Formula & Symmetry & System & Theory & Remark & Change in relaxed ideal work of fracture per Al atom (energy at the new surface minus that in the bulk, negative if embrittling) [eV] & Relative change in relaxed cleavage energy compared with the pristine crystal [%] & Relaxed cleavage energy (sum over both faces) [J m-2] \\
\hline
Si & Fd-3m, cubic & cleavage along a (111) plane doped with Al at Si sites, Al coverage 1.95 atoms nm⁻² or 1 per 4 primitive 1×1 cells, no net cell charge, cleavage through a 2.36 Å interlayer gap & HSE06 on r2SCAN geometries & not checked against measurements; may depend on the slab's thickness; less certain, as the guest may lift the face's reconstruction & -1.17 & -11.9 & 2.69 \\